{"formula": "SiH3AsH2 on a Ge–Ge dimer of Ge(100)", "xc": "PySCF (PBE0-D3)", "binding energy of the intact molecule [eV]": 0.975, "barrier to moving the hydrogen [eV]": 0.434, "binding energy of the split molecule [eV]": 2.53, "energy released on splitting [eV]": 1.56}